{"compound": "CuAgAl2STe3", "space_group": "P1", "method": "LDA", "harmonic average of the effective mass of holes over crystal directions [m_0]": 0.276, "formation energy referenced to the C2 phases of Cu₂Al₂STe₃ and Ag₂Al₂STe₃ [meV/atom]": 5.349}
{"compound": "Ag₂SiSe₃", "space_group": "#14", "method": "N12", "harmonic average of the effective mass of holes over crystal directions [m_0]": 1.159}
{"compound": "Mg₄HgPbSe₄Te₂", "space_group": "#8", "method": "GLLB-SC", "harmonic average of the effective mass of holes over crystal directions [m_0]": 1.190}
{"compound": "Mg₂Cd₂TeS₃", "space_group": "#8", "method": "r²SCAN", "remark": "doubtful", "harmonic average of the effective mass of holes over crystal directions [m_0]": 0.481}
{"compound": "SrPbSe₂", "space_group": "#123", "method": "LDA", "harmonic average of the effective mass of holes over crystal directions [m_0]": 0.137}
{"compound": "NiPtO₃", "space_group": "#148", "method": "AM05", "remark": "not the ground state; doubtful: the gap is so narrow that the bands may be inverted", "harmonic average of the effective mass of holes over crystal directions [m_0]": 1.385}
{"compound": "Cs₅F₄Cl", "space_group": "#12", "method": "r2SCAN+SOC", "remark": "doubtful", "harmonic average of the effective mass of holes over crystal directions [m_0]": 4.953}
{"compound": "SnC5Si2", "space_group": "I-4", "method": "LDA", "harmonic average of the effective mass of holes over crystal directions [m_0]": 0.457}
{"compound": "PbCd₃Se₂Te₂", "space_group": "#38", "method": "SCAN", "harmonic average of the effective mass of holes over crystal directions [m_0]": 0.684}
{"compound": "GaAlSe₃", "space_group": "#36", "method": "rVV10", "harmonic average of the effective mass of holes over crystal directions [m_0]": 0.407, "G_Hill [GPa]": 18.00, "Young's modulus (Voigt–Reuss–Hill average) [GPa]": 46.65, "Poisson's ratio (Hill)": 0.296}
{"compound": "WMo₂S₄Te₂", "space_group": "#8", "method": "rev-vdW-DF2", "harmonic average of the effective mass of holes over crystal directions [m_0]": 1.056}
{"compound": "MgCu2In2S5", "space_group": "Cm", "method": "HLE16", "harmonic average of the effective mass of holes over crystal directions [m_0]": 0.947}
{"compound": "BaInBi", "space_group": "#156", "method": "PBEsol", "harmonic average of the effective mass of holes over crystal directions [m_0]": 0.276}
{"compound": "SrCaB₄C₄", "space_group": "#97", "method": "AM05", "harmonic average of the effective mass of holes over crystal directions [m_0]": 0.492, "formation energy referenced to the I4/mcm phases of SrB₂C₂ and CaB₂C₂ [meV/atom]": 12.03}
{"compound": "Sn₂PtS₆", "space_group": "#12", "method": "r2SCAN+D3(BJ)", "harmonic average of the effective mass of holes over crystal directions [m_0]": 0.842}
{"compound": "CsCuS", "space_group": "#63", "method": "r²SCAN", "remark": "doubtful", "harmonic average of the effective mass of holes over crystal directions [m_0]": 0.600}